Simulation summary

We ran PBEsol ΔSCF on r2SCAN geometries on an added O atom (bonded to 3 Zr at 2.08 to 2.10 Å; 4.3 Å into the monoclinic ZrO2(010) from the electrode's outer plane) at interstitial O (4.3 Å into the monoclinic ZrO2(010) from the electrode's outer plane) in a stack of m-phase ZrO2(010) film between TiN(001) contacts with 5.5 added oxygen atoms per square nanometer (remark: atoms' shifts narrowly missed their lab check; one small model of the interface; includes a wider rearrangement of the stack; the oxide's binding energies are probably too high) and found that its core-level O 1s binding energy (from the Fermi level, calibrated to one measured line) is 530.54 eV.
When Si(CH3)(OH)2–OH + H3O⁺(aq) (Si–O acid hydrolysis, low-k OSG cluster model) (3 additional explicit water molecules, 1 M etchant, associative mechanism) is calculated with DLPNO-CCSD(T)/CBS//B3LYP-D4 plus ωB97M-V/SMD solvation (remark: this method missed its lab check; in ωB97M-V/SMD it lies below a neighboring minimum, so is no barrier from that side; probably too high, as the hydronium must stay beside the bond), the Gibbs energy of the first transition state relative to the separated reactants (Si-O forms and H transfer, 25 °C) is 78.0 kJ/mol and the Gibbs energy of the second transition state relative to the separated reactants (Si-O breaks and H transfer, 25 °C) is 74.2 kJ/mol.
When an isolated Fe adatom at the A step of stepped Os(0001) (square microfacet) is calculated with transition-state theory on RPBE with r2SCAN+rVV10's prefactor (remark: the same calculation in r2SCAN+rVV10 missed its lab check on barriers), the rate per path of hopping along the step's foot (25 °C) is 0.048 s⁻¹, the rate per path of hopping along the step's foot (100 °C) is 33 s⁻¹, the rate per path of hopping along the step's foot (250 °C) is 57000 s⁻¹ and the rate per path of hopping along the step's foot (400 °C) is 3.5e+06 s⁻¹.
When an orthorhombic (Pca2_1) Hf0.5Zr0.5O2(001) ferroelectric capacitor with O-terminated IrO2(100) electrodes at zero bias (8 cation planes thick, ordered alloy, rutile IrO2 strained to fit the film, abrupt single-domain model, polarization counted from cubic fluorite, with 1/2 O removed and 1/2 F added for each outermost cation at its top interface) is calculated with LDA on r2SCAN+rVV10 geometries (remark: not checked against measurements; an electrode reconstructed; such voltages were far off in lab checks, mostly with the wrong sign), the built-in voltage (top electron barrier minus bottom, at zero displacement field) is -0.39 V.
When nickel at the yttrium position (Ni_{Y}) in bixbyite yttrium oxide (charge -1, spin 1, on the Y site with 6 O at a mean 2.28 Å, about S6 symmetry, nucleus: O with 3 Y at 2.22 to 2.29 Å and 1 Ni at 2.24 Å, 2.24 Å from the atom with the most spin, mean of 6 alike) is calculated with DFT-HSE06, the net p spin on the atom (in its PAW sphere) is 0.029 electrons.
We ran r2SCAN+rVV10 on the reaction HF(g) → F(surface) + 1/2 H2(g) on initially bare Si(111), with adatoms and rest atoms (2×2), after adsorbing 3.9 F per nm² (1.53 nm² cell) (remark: this method missed its lab check on metals) and found that its mean reaction energy (from zero up to this coverage) is -2.03 eV.
When atomic I adsorbed on Ru(0001) precovered with 1.3 cod per nm² (1.59 nm² cell, cod: 1,5-cyclooctadiene) is calculated with r2SCAN+rVV10//rev-vdW-DF2 (remark: the same calculation in rev-vdW-DF2 missed its lab check on clean surfaces), the adsorption energy (negative if bound) is -3.84 eV.
We ran DLPNO-CCSD(T)/CBS//B3LYP-D4 plus ωB97M-V/SMD solvation on the hydrolysis of the Si-Si bond in Si(SiH3)F2-SiH3 (a cluster model of silicon) in aqueous solution (pure water, 2 explicit water molecules added, via the associative pathway) (remark: this method missed its lab check) and found that its Gibbs energy barrier at 25 °C (largest rise from the reactants or any minimum reached first) is 107.1 kJ/mol and its log10 of the Eyring rate per bond in s⁻¹ (25 °C, in pure water) is -6.0.
When molybdenum at the titanium position (Mo_{Ti}) in rutile titanium dioxide (charge +1, spin 1/2, about Cs symmetry, nucleus: Mo with 6 O at 1.79 to 2.09 Å, part of the defect and with the most spin) is calculated with DFT-HSE06 (remark: transition-metal guests' couplings missed their lab check; its structure isn't quite that of the measured centre; the orbital term is left out, and may be large), the principal ⁹⁵Mo hyperfine value (smallest in size) is 35.0 MHz, the principal ⁹⁵Mo hyperfine value (middle in size) is 45.8 MHz, the principal ⁹⁵Mo hyperfine value (largest in size) is 143 MHz and the core-polarization part of the isotropic ⁹⁵Mo hyperfine coupling is 18.5 MHz.
We ran DFT-r2SCAN on a Zn atom (bonded to 5 O; 3.22 Å from the defect) at an O vacancy (charge 0; the missing O was bonded to 2 In and 2 Zn; nearest metals In at 1.7 Å, Zn at 2.1 Å, Zn at 2.4 Å, In at 2.6 Å and Zn at 3.2 Å) in In-Zn-O in the amorphous phase (In:Zn at. ratio 1:2) (remark: not checked against measurements; a learned potential made the glass; it may ionize in a larger cell; with the core hole its sign may differ) and found that its initial-state Zn 1s binding-energy shift (relative to its element's mean in the defect-free film) is 0.09 eV and its initial-state Zn 1s binding-energy shift (relative to the same atom without the defect) is 0.07 eV.
We ran ωB97M-V/SMD//B3LYP-D4 on the second intermediate in the aqueous cleavage of the Si-N bond of Si(OSiH3)(NH2)2-NHSiH3 (a cluster model of silicon oxynitride) by F⁻ with NH4⁺ (3 further explicit waters, etchant at 1 mol/L, its parts already together, associative path; at this point: adduct) and found that its Si-N Wiberg bond order (bond to the leaving group) is 0.40, its intrinsic atomic orbital charge on the central Si is 1.80 e, its intrinsic atomic orbital charge on the leaving N is -0.95 e and its Si-F Wiberg bond order (new bond) is 0.49.
When the hydrogen-containing Σ = 5 (001) twist boundary in face-centred cubic Ir (interstitial solute, N/A = 1.35 nm⁻²) is calculated with LAK + Landauer transport (remark: the same calculation in r2SCAN missed its lab check on pure metals' clean boundaries; may not be converged), the specific resistance added to the clean boundary's is 0.015 fΩ m², the specific resistance is 0.638 fΩ m², the mean electron reflection probability is 56.0 % and the Landauer conductance per area is 0.8770 ×10¹⁵ S/m².
When vacancy-mediated migration of iron in orthorhombic rhodium silicide (#62) (at a Rh lattice site with a paired Rh vacancy, cell axes ordered b < a < c) is calculated with DFT-r2SCAN (remark: not checked against measurements), the solute-vacancy binding energy (positive if they attract) is 0.20 eV.
When tin at the arsenic position (Sn_{As}) in gallium arsenide (charge 0, spin 1/2, about C1 symmetry, nucleus: Sn with 4 Ga at 2.54 to 2.65 Å, part of the defect and with the most spin) is calculated with DFT-HSE06 (remark: probably depends on the cell's size; sensitive to the k-mesh; rough, as it's sensitive to the k-mesh; the isotropic part lacks core polarization), the isotropic ¹¹⁹Sn hyperfine coupling a is 185 MHz and the axial ¹¹⁹Sn hyperfine coupling b (A∥ = a + 2b) is -239 MHz.
We ran ωB97M-V//ωB97X-D3(BJ) on the gas-phase ligand exchange Ir(CH2CHCHCH2)Cp + AlCl3 → Ir(CH2CHCHCH2)Cl + AlCpCl2 (remark: not checked against measurements) and found that its transition-state enthalpy at 298 K (relative to the separated reactants, singlet path, step 1 of 2) is 20.3 kJ/mol.
When an O atom (bonded to 3 Ga; 3.60 Å from the defect) at an O vacancy (charge +2; the missing O was bonded to 4 Ga; nearest metals Ga at 2.0 Å, Ga at 2.1 Å, Ga at 2.3 Å, Ga at 2.4 Å and Ga at 3.6 Å) in Ga-Zn-O in the amorphous phase (Ga:Zn at. ratio 5:1) is calculated with LAK on r2SCAN geometries (remark: such values missed their lab check; a learned potential made the glass), the quadrupole coupling C_Q of ¹⁷O is 4.62 MHz.